When one Fe atom on suspended single-layer 1H-MoS₂ with a vacancy cluster of one Mo plus its six nearest-neighbour S atoms (adsorbed state, relaxed) is calculated with r²SCAN+rVV10 (remark: this method missed its lab check), the distance from the sheet's mid-plane is 0.03 Å.

When a C atom (bonded to 3 H and N; the lower in binding energy of 2 such; one of 2 alike) of gaseous bis(1-dimethylamino-2-methyl-2-propoxo)germanium (Ge(dmamp)2) (free gas-phase molecule) is calculated with r²SCAN+rVV10, the shortest bond length C-H is 1.09 Å, the longest bond length C-H is 1.10 Å and the bond length C-N is 1.46 Å.